DFT results

compound & symmetry & case & method & result \\
\hline
laitakarite (Bi$_{4}$Se$_{3}$) & R$\bar{3}$m, #166 & bismuth-site scandium (6-fold site), 1 in 16 & rVV10 & computed ε(lowest unoccupied) − ε(highest occupied) 0.000 eV \\
InAl$_{3}$P$_{2}$As$_{2}$ & Cm, #8 & phosphorus-site antimony (next to 3 Al and 1 In), 1 in 8 & HSE06 & substitution energy 1.0 eV \\